{"formula": "OH-terminated amorphous SiO2 (4.1 OH nm⁻²)", "case": "full inhibitor layer of butyl(dimethylamino)dimethylsilane (bound by SiMe2(nBu)(NMe2) + H* → SiC6H15* + C2H7N), surface cell area 1.45 nm², 2.1 molecules nm⁻²", "xc": "HSE06-D3(BJ)//r2SCAN+rVV10", "remark": "r2SCAN+rVV10 missed its lab check on layers' densities and losses; one patch of a glass that a learned potential made; the slab has a lower form", "average reaction energy per molecule [eV]": -1.29, "reaction energy for re-adsorption of the most weakly bound molecule [eV]": -1.43}
{"formula": "OH-terminated amorphous TiO2 (4.1 OH nm⁻²)", "case": "full inhibitor layer of ethanol (bound by EtOH + OH* → C2H5O* + H2O), surface cell area 1.46 nm², 4.1 molecules nm⁻²", "xc": "rev-vdW-DF2//r2SCAN+rVV10", "remark": "r2SCAN+rVV10 missed its lab check on layers' densities and losses; one patch of a glass that a learned potential made; sensitive to the site", "average reaction energy per molecule [eV]": -0.14, "reaction energy for re-adsorption of the most weakly bound molecule [eV]": 0.07}
{"formula": "clean copper (111) surface", "case": "full inhibitor layer of hexafluoroacetylacetone (enol) (bound by Hhfac → C5HO2F6* + ½ H2), surface cell area 1.48 nm², 2.7 molecules nm⁻²", "xc": "optB88-vdW//r2SCAN+rVV10", "remark": "r2SCAN+rVV10 missed its lab check on layers' densities and losses", "average reaction energy per molecule [eV]": -0.77, "reaction energy for re-adsorption of the most weakly bound molecule [eV]": -0.90}
{"formula": "OH-terminated amorphous HfO2 (6.7 OH nm⁻²)", "case": "full inhibitor layer of benzotriazole (bound by benzotriazole + OH* → C6H4N3* + H2O), surface cell area 1.19 nm², 4.2 molecules nm⁻²", "xc": "rev-vdW-DF2//r2SCAN+rVV10", "remark": "r2SCAN+rVV10 missed its lab check on layers' densities and losses; one patch of a glass that a learned potential made", "average reaction energy per molecule [eV]": -0.32, "reaction energy for re-adsorption of the most weakly bound molecule [eV]": -0.02}
{"formula": "TiN (100), bare", "case": "full inhibitor layer of methanesulfonic acid (bound by MeSO3H → CH3SO3* + ½ H2), surface cell area 1.78 nm², 5.6 molecules nm⁻²", "xc": "rev-vdW-DF2//r2SCAN+rVV10", "remark": "r2SCAN+rVV10 missed its lab check on layers' densities and losses", "average reaction energy per molecule [eV]": -2.56, "reaction energy for re-adsorption of the most weakly bound molecule [eV]": -2.42}
{"formula": "clean tungsten (110) surface", "case": "full inhibitor layer of chlorotrimethylsilane (bound by SiMe3Cl → SiC3H9* + Cl*), surface cell area 1.48 nm², 2.0 molecules nm⁻²", "xc": "optB88-vdW//r2SCAN+rVV10", "remark": "r2SCAN+rVV10 missed its lab check on layers' densities and losses; its electronic state is in doubt", "average reaction energy per molecule [eV]": -1.99, "reaction energy for re-adsorption of the most weakly bound molecule [eV]": -2.00}
{"formula": "amorphous Si3N4 with 4.3 NH2 and 4.3 NH per 100 Å² of surface", "case": "full inhibitor layer of imidazole (bound by imidazole → C3H3N2* + H*, opening a bond of the surface), surface cell area 1.16 nm², 1.7 molecules nm⁻²", "xc": "HSE06-D3(BJ)//r2SCAN+rVV10", "remark": "r2SCAN+rVV10 missed its lab check on layers' densities and losses; one more molecule would fit; one patch of a glass that a learned potential made; sensitive to the site; the slab has a lower form; this layer may not form", "average reaction energy per molecule [eV]": -1.33, "reaction energy for re-adsorption of the most weakly bound molecule [eV]": -1.25}
{"formula": "wurtzite CoO(0001) with 5.7 bridging OH per nm² (a model of cobalt's native oxide)", "case": "full inhibitor layer of butanethiol (bound by BuSH + OH* → C4H9S* + H2O), 1.40 nm² cell, 5.7 molecules per nm²", "xc": "optB88-vdW//r2SCAN+rVV10", "remark": "r2SCAN+rVV10 missed its lab check on layers' densities and losses; this method nearly closes the oxide's gap", "average reaction energy per molecule [eV]": -1.08, "reaction energy for re-adsorption of the most weakly bound molecule [eV]": -1.21}
{"formula": "clean molybdenum (110) surface", "case": "full inhibitor layer of butyltrihydroxysilane (bound by Si(nBu)(OH)3 → SiC4H11O3* + ½ H2), surface cell area 1.54 nm², 5.2 molecules nm⁻²", "xc": "r2SCAN+rVV10", "remark": "this method missed its lab check on layers' densities and losses; its electronic state is in doubt", "average reaction energy per molecule [eV]": -2.66}
{"formula": "amorphous InGaZnO4 with 6.9 OH per nm²", "case": "full inhibitor layer of butanethiol (bound by BuSH + OH* → C4H9S* + H2O), 1.16 nm² cell, 5.2 molecules per nm²", "xc": "HSE06-D3(BJ)//r2SCAN+rVV10", "remark": "r2SCAN+rVV10 missed its lab check on layers' densities and losses; one patch of a glass that a learned potential made; the slab has a lower form", "average reaction energy per molecule [eV]": -0.66, "reaction energy for re-adsorption of the most weakly bound molecule [eV]": -0.32}
{"formula": "hydroxylated (-111) surface of monoclinic ZrO2, with 4.5 bridging OH groups per nm²", "case": "full inhibitor layer of (dimethylamino)trimethylsilane (bound by SiMe3(NMe2) + H* → SiC3H9* + C2H7N), surface cell area 1.33 nm², 3.0 molecules nm⁻²", "xc": "rev-vdW-DF2//r2SCAN+rVV10", "remark": "r2SCAN+rVV10 missed its lab check on layers' densities and losses", "average reaction energy per molecule [eV]": -0.89, "reaction energy for re-adsorption of the most weakly bound molecule [eV]": -0.78}
{"formula": "clean ruthenium (0001) surface", "case": "full inhibitor layer of 1,3-dimethylimidazol-2-ylidene (bound by IMe → C5H7N2* + ½ H2), surface cell area 1.57 nm², 3.8 molecules nm⁻²", "xc": "rev-vdW-DF2//r2SCAN+rVV10", "remark": "r2SCAN+rVV10 missed its lab check on layers' densities and losses", "average reaction energy per molecule [eV]": -1.87, "reaction energy for re-adsorption of the most weakly bound molecule [eV]": -0.71}
{"formula": "clean TiSi2(001) with the C54 structure", "case": "full inhibitor layer of butanal (bound by butanal → C4H7O* + H*), surface cell area 1.57 nm², 3.8 molecules nm⁻²", "xc": "optB88-vdW//r2SCAN+rVV10", "remark": "r2SCAN+rVV10 missed its lab check on layers' densities and losses; the slab has a lower form", "average reaction energy per molecule [eV]": -1.59, "reaction energy for re-adsorption of the most weakly bound molecule [eV]": -1.06}
{"formula": "native copper oxide modeled as Cu2O(100) with 5.6 bridging OH nm⁻²", "case": "full inhibitor layer of 3-hexyne (bound by hexyne + H* → C6H11*), surface cell area 1.43 nm², 2.8 molecules nm⁻²", "xc": "rev-vdW-DF2//r2SCAN+rVV10", "remark": "r2SCAN+rVV10 missed its lab check on layers' densities and losses; this layer may not form", "average reaction energy per molecule [eV]": -1.57, "reaction energy for re-adsorption of the most weakly bound molecule [eV]": -1.63}
{"formula": "OH-terminated amorphous Al2O3 (7.2 OH nm⁻²)", "case": "full inhibitor layer of butylphosphonic acid (bound by BuPO3H2 + OH* → PC4H10O3* + H2O), surface cell area 1.11 nm², 5.4 molecules nm⁻²", "xc": "r2SCAN+rVV10", "remark": "this method missed its lab check on layers' densities and losses; one patch of a glass that a learned potential made; the slab has a lower form", "average reaction energy per molecule [eV]": -1.20, "reaction energy for re-adsorption of the most weakly bound molecule [eV]": -1.30}
{"formula": "amorphous MoO3 with 4.1 OH per nm² (a model of molybdenum's native oxide)", "case": "full inhibitor layer of butanal (bound by butanal → C4H8O*), 1.46 nm² cell, 4.8 molecules per nm²", "xc": "r2SCAN+rVV10", "remark": "this method missed its lab check on layers' densities and losses; one patch of a glass that a learned potential made; some protons have moved; this layer may not form", "average reaction energy per molecule [eV]": -0.66, "reaction energy for re-adsorption of the most weakly bound molecule [eV]": -0.61}